Computed values

Within r²SCAN+D3(BJ), TiSnS4 (P-3m1) (+2.25% biaxial strain in the (0001) plane) is found to have a strain along the (0001) plane normal of -1.486 %.

Within SCAN+rVV10, Zr2Te4SeS (Pm) (remark: doubtful: the cells may differ in a second way, such as a distortion that only some of them made, so their differences needn't come from the stated change) is found to have a V/N of 26.9 Å3/atom.

S5SeSnTi2 (P3m1) was studied in HSE06 hybrid DFT (remark: doubtful: it includes the strain energy of another functional's geometry), where its formation enthalpy equals -1.07 eV per atom.

W2Nb (Cmcm) (-2.4% biaxial strain in the (100) plane) was studied in GGA-PBEsol, where its density of states N(E) averaged over approximately EF ± 0.2 eV equals 0.420 states/eV per atom, its strain energy Es equals 30.64 meV/atom and its average in-plane stress (tensile positive) equals -12.79 GPa.

Within optB88-vdW, hexagonal-diamond Ge (P6_3/mmc) (+1.5% uniaxial strain along [1-100]) is found to have a calculated bandgap of 0.00 eV.

Within vdW-DF3-opt2, 2H-WS2 (P63/mmc) (+0.75% biaxial strain in the (0001) plane) is found to have a calculated smallest direct gap of 1.702 eV. In experiments on unstrained WS2 (P63/mmc), the smallest direct gap is 2.0 eV (300 K, A exciton transition energy, exciton binding not added).

Within HSE06 hybrid DFT, RbSeTl (F-43m) (on the lattice of CsRbSe) is found to have a calculated bandgap of 2.05 eV.

Within GGA-PBEsol, Cd2O4Si (I-42m) is found to have a static k value of 7.7.